rev-vdW-DF2 predicts that an ordered monolayer of the phosphonic acid C7H9O3P (R-PO(OH)2 → RPO3H* + ½ H2, R = benzyl) on unmodified rhodium (111) (3.22 molecules per nm², 1 per cell) (remark: this kind of calculation missed its lab check; such changes were mostly too negative) has a ΔΦ of -1.11 eV.
optB88-vdW on rev-vdW-DF2 geometries predicts that an ordered monolayer of the alcohol C4H10O (R-OH → RO* + H*, R = butyl, H* on a surface anion) on unpassivated (10-10) face of wurtzite ZnO (3.98 molecules per nm², 2 per cell) (remark: this kind of calculation missed its lab check; such changes were mostly too negative; protons moved, so the layer isn't quite the equation's product) has a coating-induced work function change Δφ from the vacuum level shift under flat-band conditions of -0.98 eV.